silanol-terminated SiO2 (α-cristobalite, (101) face) with 4.9 single ≡Si–OH sites per nm², O atom (in C2H7HfO2; bonded to C and Hf; accepting an H bond from O; one of 2 alike) of the adsorbed product of the step O-Hf(OMe)3* → O-HfH(OMe)2* + H2C=O (earlier: Hf(OMe)4 monomer binds at O-H and loses OMe as MeOH), areal coverage of 0.61 per square nanometer
functional: PBEsol ΔSCF on r2SCAN+rVV10 geometries
remark: its lab check passed, but had no case like this; the product may have lower forms
BE(O 1s) relative to E_vac of the surface prior to adsorption (single-line experimental calibration): 537.26 eV
binding energy offset of the oxygen 1s photoemission peak from the substrate's own peak: -0.68 eV